Within GGA-PBE, the (11-20) surface of HgZnSe2 (R3m) (4.2 Å film) is found to have an electron affinity χ of 4.02 eV.
Within GGA-PBEsol, a neutral Si vacancy in Sn4SiGe3 (P3m1) (32-atom cell, from the pure elements) is found to have a defect formation enthalpy ΔHf of -0.01 eV.
A neutral Zn monovacancy (site 1 of 2) in monoclinic magnesium zinc oxide MgZnO2 (C2/m) (simulation box of 24 atoms) was studied in r²SCAN, where its mean radial shift ⟨Δr⟩ of the defect's first neighbours (negative if inward) equals 0.110 Å and its maximum change in position of a host atom equals 0.131 Å.
Within r²SCAN, the (0001) surface of trigonal Te (P3121) (7.9 Å film) (remark: doubtful: it includes the strain energy of another functional's geometry) is found to have a surface formation energy of 0.56 J/m^2.
the orthorhombic rhenium cobalt boride ReCoB(100) surface (Pnma) (5.6 Å slab) was studied in SevenNet-l3i5 (machine-learned potential), where its surface formation energy equals 3.25 J/m^2.
Sn substituting for As (site 1 of 8) in monoclinic indium gallium arsenide InGa3As4 (Cm) (1 out of 24) was studied in SevenNet-l3i5+D3(BJ) (machine-learned potential), where its substitution energy E_sub equals 0.93 eV.
A neutral F interstitial defect in hexagonal titanium molybdenum telluride TiMoTe4 (P-6m2) (+1.5% biaxial strain in the (0001) plane, 24-atom supercell) was studied in rev-vdW-DF2, where its maximum change in position of a host atom equals 0.124 Å.
Within RPBE, a neutral Ta monovacancy in hexagonal tantalum niobium carbide TaNb3C4 (P-6m2) (32-atom supercell, referenced to the pure elements) (remark: doubtful: it includes the strain energy of another functional's geometry) is found to have a defect formation enthalpy ΔHf of 4.22 eV.
Within GGA-PBEsol, the trigonal Ga2AlAsSb2(11-20) surface (P3m1) (8.5 Å slab) is found to have a calculated minimum direct band gap of 0.932 eV.
Within HSE06@PBE, a thin (0001)-oriented layer of aluminium oxide (thickness: approx. 13 Å) is found to have a calculated minimum direct band gap of 6.582 eV.
Si2TeS3 (C2) was studied in GGA-PBE, where its volume per atom equals 26.5 A^3/atom.
Within GGA-PBEsol, rhombohedral Ti2CN (R-3m) is found to have an average DOS within approximately ±0.2 eV of the Fermi level of 0.323 states/eV per atom and a ⟨vF⟩ of 6.140 10⁵ m/s.
Within HSEsol, monoclinic indium gallium aluminum phosphide In2GaAl3P6 (Cm) is found to have a calculated max. energy gap near EF of 2.050 eV and a calculated occupied-unoccupied gap of 2.050 eV.
Within PBE+D3(BJ), a neutral native S interstitial in trigonal SnGeSSe3 (P3m1) (simulation box of 24 atoms) is found to have a maximum change in position of a host atom of 0.782 Å.
The (10-11) surface of Ti3O2 (R-3c) (8.4 Å film) was studied in GGA-PBE (remark: doubtful: it includes the strain energy of another functional's geometry), where its surface formation energy equals 1.66 J/m^2.
Within r2SCAN+rVV10, a neutral Si monovacancy (next to 4 Si) in cubic tin silicide Sn3Si5 (P-43m) (simulation box of 32 atoms) (remark: doubtful: the moment doesn't fit the electron count, so bands are partly filled on this k-mesh) is found to have a total spin magnetic moment of the cell of 0.650 μB and a largest local magnetic moment (spin contribution) of 0.021 μB.